Computed values

As measured, Nb (Im-3m) has a mean surface energy of 2.1 J/m² (high temperature, near melting point). According to MACE-MPA-0 (machine-learned potential), the (10-10) surface plane of Nb (No. 194) (film thickness 14.1 Å) has a surface energy γ of 1.80 J/m^2.
At the DFT-LDA level, the (11-20) surface plane of In5P4As (No. 166) (film thickness 3.9 Å) (remark: doubtful: it includes the strain energy of another functional's geometry) shows a surface energy γ of 0.66 J/m^2.
Experiment gives Ni (fcc, Fm-3m) a mean surface energy of 2.27 J/m² (best value, extrapolated to 0 K). According to DFT-LDA, the (1 1 1) surface plane of Ni (film thickness 6.0 Å) (remark: doubtful: it includes the strain energy of another functional's geometry) has a surface energy γ of 2.54 J/m^2.
According to r2SCAN+rVV10, the (110) surface of LaYAl2 (P4/mmm) (5.2 Å film) has a surface energy γ of 1.12 J/m^2.
At the HSE06 hybrid DFT level, the (1 0 0) surface plane of Hf-Zr-Ag compound HfZrAg (No. 107) (film thickness 4.8 Å) (remark: doubtful: it includes the strain energy of another functional's geometry) shows a surface energy γ of 1.91 J/m^2.
According to Tersoff (force field), the (100) surface of Si7C (I-42m) (7.8 Å film) has a surface energy γ of 2.25 J/m^2.
According to GGA-PBEsol, the (0 1 0) surface plane of tungsten molybdenum germanide WMoGe4 (No. 65) (film thickness 4.1 Å) has a surface energy γ of 1.70 J/m^2.
At the PET-OMat-S (machine-learned potential) level, the (0 1 0) surface plane of Al4GaP4As (No. 8) (film thickness 3.9 Å) shows a surface energy γ of 0.65 J/m^2.
According to HSE06 hybrid DFT, the (11-20) surface of AuSn2Sb (R3m) (6.2 Å film) (remark: doubtful: it includes the strain energy of another functional's geometry) has a surface energy γ of 0.38 J/m^2.
At the MACE-MPA-0 (machine-learned potential) level, the (1 0 0) surface plane of Pt-Ni-Cu compound PtNi2Cu5 (No. 139) (film thickness 5.4 Å) shows a surface energy γ of 1.64 J/m^2.
According to PET-OMat-S (machine-learned potential), the (0 0 1) surface plane of Co-Cu-Sn compound CoCu3Sn6 (No. 14) (film thickness 13.7 Å) has a surface energy γ of 0.74 J/m^2.
At the r2SCAN meta-GGA level, the (11-20) surface plane of palladium germanide Pd3Ge4 (No. 166) (film thickness 5.9 Å) shows a surface energy γ of 0.91 J/m^2.
According to GGA-PBEsol, the (1 0 0) surface plane of Au-Ag compound AuAg8 (No. 139) (film thickness 12.9 Å) has a surface energy γ of 1.19 J/m^2.
According to SCAN+rVV10, the (0 1 0) surface plane of calcium magnesium sulfide CaMg2S3 (No. 71) (film thickness 13.5 Å) (remark: doubtful: it includes the strain energy of another functional's geometry) has a surface energy γ of 0.55 J/m^2.
According to HISS+SOC, the (10-10) surface of Mg3Y3Pt2Al (P-62m) (6.4 Å film) (remark: doubtful: it includes the strain energy of another functional's geometry) has a surface energy γ of 1.28 J/m^2.
At the GGA-PBEsol level, the (11-20) surface plane of strontium titanium oxide SrTiO3 (No. 148) (film thickness 8.0 Å) shows a surface energy γ of 0.65 J/m^2.